A15 Zr3Sn, Ge_Sn defect, 1 of 8 replaced by MACE-MPA-0 (machine-learned potential) => energy of substitution -0.03 eV